The Au_Si–B_Si complex in diamond cubic Si (Fd3̄m) (in its lowest form at each charge) was studied in r²SCAN (remark: the spin is unsure; the pair may not be bound), where its relaxation volume at charge -1, Fermi level at the top of the valence band equals -13.8 Å3, its relaxation volume for q = -1, EF at the CBM equals -11.0 Å3, its dE_f/dε_∥ ((001) biaxial strain, tension positive, charge state -1, EF = E_VBM) equals 106 meV/%, its lowest slope of formation energy vs. tensile strain among defect orientations, uniaxial stress along [110], charge -1, Fermi level at the valence band maximum equals 42 meV/% and its maximum strain derivative of the defect formation energy over orientations, uniaxial tension along [110], charge state -1, Fermi level at the VBM equals 58 meV/%.